DFT results

HSE06 run on MgMoF6 (C2/m) finished: calculated least direct gap = 2.33 eV
r²SCAN run on SrGe3S4 (Pm) finished: calculated least direct gap = 0.95 eV
GW (G0W0@r2SCAN) run on CaIn2F8 (C2/m) finished: calculated least direct gap = 9.03 eV, quasiparticle weight at valence top = 0.79, quasiparticle weight at conduction bottom = 0.88, calculated band gap with spin-orbit coupling = 9.02 eV, calculated least direct gap with spin-orbit coupling = 9.02 eV
HSE06 run on KMnPO3F3 (P21/c) finished: calculated least direct gap = 3.38 eV
GW (G0W0@r2SCAN) run on BiOSe (I4/mmm) finished: calculated least direct gap = 1.28 eV, quasiparticle weight at valence top = 0.76, quasiparticle weight at conduction bottom = 0.80, calculated band gap with spin-orbit coupling = 0.93 eV, calculated least direct gap with spin-orbit coupling = 1.05 eV
HSE06 run on CdGaCl5 (C2/c) finished: calculated least direct gap = 4.13 eV, calculated band gap with spin-orbit coupling = 4.13 eV
r²SCAN run on PrNdNb2O8 (I-4) (remark: 4f levels left out) finished: calculated least direct gap = 4.64 eV
HSE06 run on Ba2Fe7O18 (P-1) finished: calculated least direct gap = 0.96 eV
HSE06 run on K2Ca4Si8O21 (P-1) finished: calculated least direct gap = 6.40 eV, calculated band gap with spin-orbit coupling = 6.39 eV
r2SCAN+rVV10 run on Sr4P2Te (Fd-3m) finished: calculated least direct gap = 1.68 eV, calculated band gap with spin-orbit coupling = 1.66 eV
HSE06 run on RbTlAu2I4 (I222) finished: calculated least direct gap = 3.43 eV, calculated band gap with spin-orbit coupling = 2.72 eV, calculated least direct gap with spin-orbit coupling = 2.76 eV
HSE06 run on K2MoCl2F4 (C2/m) finished: calculated least direct gap = 2.55 eV